Simulation summary

[r2SCAN] 3C-SiC (F-43m) with Zn on 6.25% of the C sites (3.0×10²¹ cm⁻³), periodic array of neutral dopants, at the undoped r2SCAN lattice, no spin-orbit coupling (remark: not checked against measurements; the valence band edge is ill-defined): calculated mean energy of the lowest majority-spin impurity band in the gap above the valence band edge = 0.92 eV, calculated bottom of the lowest majority-spin impurity band in the gap, above the valence band edge = 0.72 eV, calculated top of the lowest majority-spin impurity band in the gap above the valence band edge = 1.51 eV, filling fraction of the lowest in-gap impurity band in the majority spin channel = 100 %, Zn site-projected fraction of the lowest majority-channel impurity band in the gap = 29 %, Zn-neighbor fraction of the lowest majority-spin IB in the gap = 30 %